Simulation summary

Within DFT (r2SCAN), Rh2CCl2 (P-3m1) is found to have a crystal density of 5.90 g/cm³, a decomposition energy (negative if stable) of 392 meV per atom, a cohesive energy Ec of 4.28 eV per atom and an electronic density of states at the Fermi level N(EF) of 0.28 per eV per atom.
Within DFT (r2SCAN), ZrVGe2 (Cmmm) is found to have a crystal density of 7.15 g/cm³, a decomposition energy (negative if stable) of 34 meV per atom, a cohesive energy Ec of 5.16 eV per atom and an electronic density of states at the Fermi level N(EF) of 0.45 per eV per atom.